Formula; System; Method; Remark; Smallest bond length d(Cl–Ga) [angstrom]; Largest bonded Cl–Ga distance [angstrom]
Cl/GaN(0001) at θ = 0.75 Cl per surface Ga; "surface Cl atom (bonded to 2 Ga; 0.3 Å below the surface's top heavy atom; one of 3 alike)"; r2SCAN+rVV10; the slab has an unscreened polarization field; 2.30; 2.58